Computed values

Calculations on antiperovskite K3AuO with DFT (PBEsol) (remark: without LO-TO splitting) yield a highest phonon wavenumber at q = 0 (without LO–TO splitting) of 241 cm⁻¹.
Calculations on Cd2STe in P3m1 with DFT (PBEsol) (remark: without LO-TO splitting) yield a highest phonon wavenumber at q = 0 (without LO–TO splitting) of 258 cm⁻¹.